formula	space group	system	theory	remark	result
indium gallium zinc oxide (InGaZnO₄)	P2/m	V_{O} defect, Ga and Zn ordered in rows, charge +1, spin 1/2, on the O site with 3 In and 1 Zn at a mean 2.12 Å, about Cs symmetry, nucleus: In with 6 O at 2.15 to 2.21 Å, 5.81 Å from the atom with the most spin	HSE06 hybrid DFT	this charge is never the stable one	NQCC of ¹¹⁵In 152 MHz; nuclear quadrupole coupling asymmetry η 0.52; net unpaired spin inside the atomic Voronoi polyhedron 0.002 electrons; site-projected net spin of s character (PAW sphere) 0.002 electrons
bixbyite In2O3	Ia-3	N on O's site, charge +2, spin 1/2, about C1 symmetry, nucleus: In with 5 O at 2.09 to 2.19 Å, 3.45 Å from the atom with the most spin	PBEsol on HSE06 geometries	-	NQCC of ¹¹⁵In 276 MHz; net unpaired spin inside the atomic Voronoi polyhedron 0.001 electrons
baddeleyite (zirconium oxide)	-	In_{Zr} defect, charge +1, spin 1, about C1 symmetry, nucleus: In with 6 O at 2.08 to 2.34 Å, part of the defect, 2.21 Å from the atom with the most spin	r2SCAN on HSE06 geometries	a lower, rearranged state exists	NQCC of ¹¹⁵In 126 MHz; net unpaired spin inside the atomic Voronoi polyhedron -0.004 electrons
cubic diamond (carbon)	-	In_{C} defect, charge +1, spin 1, about C3v symmetry, nucleus: In with 12 C at 1.88 to 2.59 Å, part of the defect, 1.93 Å from the atom with the most spin	r2SCAN on HSE06 geometries	-	NQCC of ¹¹⁵In -689 MHz; net unpaired spin inside the atomic Voronoi polyhedron 0.132 electrons
monoclinic HfO2	P21/c	F on O's site next to In on Hf's site, charge -1, spin 1/2, on the O site with 3 Hf at a mean 2.08 Å, about C1 symmetry, nucleus: In with 6 O at 2.16 to 2.41 Å and 1 F at 2.28 Å, part of the defect and with the most spin	r2SCAN on HSE06 geometries	this charge is never the stable one; the sign means little, as η is near 1	NQCC of ¹¹⁵In -95.9 MHz
α-gallium mononitride	-	In_{Ga}–Be_{Ga} center, charge 0, spin 1/2, about C1 symmetry, nucleus: In with 4 N at 2.10 to 2.12 Å, part of the defect, 3.82 Å from the atom with the most spin	r2SCAN on HSE06 geometries	the sign means little, as η is near 1	NQCC of ¹¹⁵In -60.3 MHz
rutile SnO2	P42/mnm	Ga on Sn's site next to In on Sn's site, charge -1, spin 1/2, about Cs symmetry, nucleus: In with 6 O at 2.11 to 2.28 Å, part of the defect, 2.28 Å from the atom with the most spin	HSE06 hybrid DFT	-	NQCC of ¹¹⁵In 157 MHz; nuclear quadrupole coupling asymmetry η 0.29; net unpaired spin inside the atomic Voronoi polyhedron -0.004 electrons; site-projected net spin of s character (PAW sphere) -0.002 electrons; p-projected spin magnetization within the atom's PAW sphere -0.004 electrons; d-orbital spin population in the atom's PAW sphere -0.001 electrons